Calculated properties

O vacancy near the interface of SiO$_{2}$ on a Si$_{0.75}$Ge$_{0.25}$(001) layer strained to the Si lattice, 2.0 Å into the amorphous SiO2 from interface 1, total charge 0, reaction: Si-Si + H2 → Si-H + H-Si by HISS + transition-state theory with a kT/h prefactor (remark: one path at one site in one model; may include a change elsewhere in the stack; not checked against measurements) => log10 of the zero-point-corrected reverse rate per second (at 125 °C) -20.9, log10 of the zero-point-corrected reverse rate per second (at 400 °C) -6.9
Si4O5N2 on Si(001), Si dangling bond (backed by three Si, a centre of the Pb family) near the interface, 0.9 Å into the Si from interface 1, total charge 0, reaction: Si• + HF → Si-F + H by HSE06 + transition-state theory with a kT/h prefactor (remark: one path at one site in one model; a route with other bond changes is lower; the released atom ends up bonded, not free; an end point may not be fully relaxed; more than one step, with one saddle converged; not checked against measurements) => log10 of the zero-point-corrected reverse rate per second (at 125 °C) -2.4, log10 of the zero-point-corrected reverse rate per second (at 400 °C) 4.1
O-vacancy defect near the interface of an amorphous HfO$_{2}$ film on amorphous InGaZn$_{4}$O$_{7}$, 6.6 Å into the amorphous InGaZn4O7 from interface 2, total charge +1, reaction: H in the O vacancy → the vacancy + H on a nearby anion by r2SCAN + transition-state theory with a kT/h prefactor (remark: one path at one site in one model; an end point may not be fully relaxed; the products have a lower arrangement; not checked against measurements) => log10 of the zero-point-corrected reverse rate per second (at 125 °C) 3.8, log10 of the zero-point-corrected reverse rate per second (at 400 °C) 7.7
near-interface Ga dangling bond backed by three N, Si$_{3}$N$_{4}$ on the polar faces of GaN, 0.6 Å into the GaN from interface 1, the Ga face, (0001), of GaN against Si3N4, total charge +1, reaction: Ga-H + H on an anion → bare Ga + H2 by r2SCAN + transition-state theory with a kT/h prefactor (remark: one path at one site in one model; not checked against measurements) => log10 of the zero-point-corrected reverse rate per second (at 125 °C) 2.2, log10 of the zero-point-corrected reverse rate per second (at 400 °C) 6.8
a Ge dangling bond (backed by two Ge and one Si) near the interface of SiO2 on relaxed Si0.25Ge0.75(001), 0.5 Å into the Si0.25Ge0.75 from interface 2, total charge 0, reaction: Ge• + H2 → Ge-H + H by r2SCAN + transition-state theory with a kT/h prefactor (remark: one path at one site in one model; the released atom ends up bonded, not free; the same calculation in HSE06 missed its lab check) => log10 of the zero-point-corrected reverse rate per second (at 125 °C) 2.4, log10 of the zero-point-corrected reverse rate per second (at 400 °C) 6.9
a Si dangling bond (backed by one Ge, one O and one Si) near the interface of SiO2 on Si0.5Ge0.5(001) strained to Si, 0.7 Å into the Si0.5Ge0.5 from interface 2, total charge 0, reaction: Si• + H2O → Si-OH + H by LC-ωPBE + transition-state theory with a kT/h prefactor (remark: one path at one site in one model; the released atom ends up bonded, not free; not checked against measurements) => log10 of the zero-point-corrected reverse rate per second (at 125 °C) -0.5, log10 of the zero-point-corrected reverse rate per second (at 400 °C) 5.2
O vacancy close to the Ge(001)/GeO$_{2}$ interface, 0.6 Å into the amorphous GeO2 from interface 1, total charge 0, reaction: Ge-Ge + HF → Ge-F + H-Ge by r2SCAN + transition-state theory with a kT/h prefactor (remark: one path at one site in one model; the bonds that change differ from those named; may include a change elsewhere in the stack; the products have a lower arrangement; not checked against measurements) => log10 of the zero-point-corrected reverse rate per second (at 125 °C) -8.3, log10 of the zero-point-corrected reverse rate per second (at 400 °C) 0.6
O-vacancy defect near the interface of an amorphous HfO$_{2}$ film on amorphous In$_{2}$O$_{3}$, 2.6 Å into the amorphous In2O3 from interface 2, total charge 0, reaction: the O vacancy + H2 → 2 H on its cations by HSE06 + transition-state theory with a kT/h prefactor (remark: one path at one site in one model; may include a change elsewhere in the stack; not checked against measurements) => log10 of the zero-point-corrected reverse rate per second (at 125 °C) -2.0, log10 of the zero-point-corrected reverse rate per second (at 400 °C) 4.3